Simulation summary

Task: estimate the r²SCAN+U result for CeBi2MnO6 (R3, #146).
Answer: effective density of states at the valence band edge at 300 K 4.6e+20 cm⁻³, energy offset ΔE to the next same-spin valence band 0.00 eV and absolute VBM↑–VBM↓ separation 0.87 eV